Calculated properties

Na3TaO4 (C2/m, #12) | r2SCAN | mass per unit volume: 4.56 g/cc | energy above the lowest-energy combination of other phases: 46 meV/atom | cohesive energy of the solid: 5.29 eV/atom
CaY2C6 (C2/m, #12), compare: mixture | PBEsol against the same mixture | PBEsol decomposition energy ΔE_decomp (compound minus competing-phase mixture): 111 meV/atom
TlInSe2 (P63/mmc, #194) | r²SCAN+rVV10 | energy above the lowest-energy combination of other phases: 23 meV/atom
KIn2 (Imma, #74) | isotropic Eliashberg theory in PBEsol | superconducting transition temperature from isotropic Eliashberg theory: 2.9 K
NaBaBiF6 (P3, #143) | at 0 K, r²SCAN | maximum clamped Pockels coefficient r^S: 8.40 pm/V | constant-strain EO figure of merit n³r in the most favorable direction: 36.2 pm/V | maximum clamped EO figure of merit n³r/εr (εr in the field direction): 2.66 pm/V
Pd3Po2 (R32, #155) | r2SCAN | net magnetic moment μ: 0.00 μ_B/atom
Ba2GaSn3H (P3m1, #156) | r²SCAN+rVV10 | calculated band gap Eg: 0.09 eV
TlPaO4 (R-3m, #166) | r2SCAN | mass per unit volume: 10.39 g/cc | energy above the lowest-energy combination of other phases: 23 meV/atom | cohesive energy of the solid: 5.85 eV/atom
Cs6LiO2 (Cmmm) | r2SCAN | mean atomic volume: 53.9 Å^3/atom
Na2PdSe2 (Cmcm, #63) | r2SCAN | net magnetic moment μ: 0.00 μ_B/atom
Mo3Si2 (P4/mbm, #127) | r2SCAN | net magnetic moment μ: 0.00 μ_B/atom
Li2BeH4 (Pc, #7), nonmagnetic calculation | r2SCAN | mass per unit volume: 0.70 g/cc | cohesive energy of the solid: 2.65 eV/atom
Pd2Au (Pnma) | r2SCAN | net magnetic moment μ: 0.00 μ_B/atom
CsZnSb (P63/mmc, #194) | HSE06 | calculated band gap Eg: 1.12 eV
NaBiTi2O6 (Pmc21, #26) | r2SCAN | formation energy per atom: -2.65 eV/atom
Na3AlF6 (P-31c, #163) | r2SCAN | high-frequency relative permittivity: 1.76